First-principles data

Q: What does ωB97X-D3(BJ) give for the reaction SiH(CH3)2(N(CH3)2)(g) + H2(g) → SiH2(CH3)(N(CH3)2)(g) + CH4(g)?
A: The Si-H distance (new bond, first product) is 1.49 Å, the Si–H Mayer bond order in the first product (new bond) is 0.95, the charge on Si in the first product from Hirshfeld population analysis is 0.36 e, the distance between the newly bonded H and C atoms in the second product is 1.10 Å and the Mayer bond order between the newly bonded H and C atoms in the second product is 1.00.

Q: What does B3LYP-D4/C-PCM give for the second transition state in the aqueous oxidation of the Si-H bond of Si(SiH3)(OH)2-H (a cluster model of silicon) by H2O2 with HCl (3 further explicit waters, etchant at 1 mol/L, its parts already together, multistep oxidation; at this point: H-O forms, Si-H breaks, O-O breaks and 2 H transfers)?
A: The r(Si–H_leaving) is 1.560 Å and the modulus of the imaginary frequency ωi is 550 cm⁻¹.